Simulation summary

* Sc(Me-amd)3 adsorbed on Al/Sc-terminated Al3Sc(111), Me-amd: N,N'-dimethylacetamidinate: rev-vdW-DF2 maximum Sc–C bond distance in the adsorbate 2.65 Å, largest C-C bond length inside the adsorbate 1.51 Å